First-principles data

alpha-Al2O3 (R-3c), C on O's site next to Si on Al's site, charge +1, spin 1, about C1 symmetry, nucleus: Si with 5 O at 1.78 to 1.92 Å and 1 C at 1.83 Å, part of the defect, 1.83 Å from the atom with the most spin by r²SCAN on HSE06 geometries (remark: the isotropic part lacks core polarization) => isotropic hyperfine constant a(²⁹Si) 38.3 MHz, ²⁹Si anisotropic HFCC A_aniso (A∥ = A_iso + 2A_aniso) -0.53 MHz